Simulation summary

V on W's site in 2H-WTe2 (P63/mmc) was studied in r2SCAN+rVV10 with HSE06 band edges, where its no. of unpaired electrons for defect charge 0 equals 1 and its no. of unpaired electrons for defect charge -1 equals 0.00.

Within r2SCAN with HSE06 band edges, the point defect N_{P} in 2-MnP₄ (site 2i at 0.4 0.3 0.96) is found to have a no. of unpaired electrons for defect charge 0 of 0.00, a no. of unpaired electrons for defect charge -1 of 1 and a no. of unpaired electrons for defect charge -2 of 0.00.